According to rev-vdW-DF2, the reaction CH₃CH* + O* → CH₂CH* + OH* on the Mo(110) surface (remark: this method missed its lab check) has an activation barrier from the separately adsorbed reactants of 1.30 eV.